| formula | case | method | remark | onset of the O K-edge absorption (where the cross-section reaches 0.25 Mb) [eV] | centroid of the O K-edge absorption (over 528 to 548 eV) [eV] | peak energy of the O K-edge absorption (1st of 3 peaks) [eV] | peak energy of the O K-edge absorption (2nd of 3 peaks) [eV] | peak energy of the O K-edge absorption (3rd of 3 peaks) [eV] |
|---|---|---|---|---|---|---|---|---|
| amorphous indium zinc oxide with an atomic In:Zn ratio of 1:5 | O atom (neighbours Zn at 1.96 Å (which has 4 O), Zn at 1.99 Å (4 O), In at 2.12 Å (5 O), Zn at 2.19 Å (5 O)), quenched sample #1, defects: none, rearranged to lower energy, broadening: 1 eV, energy calibration: measured ZnO peak | r2SCAN with half a core hole | such values missed their lab check; a learned potential made the glass | 531.16 | 538.47 | 534.8 | 537.9 | 546.5 |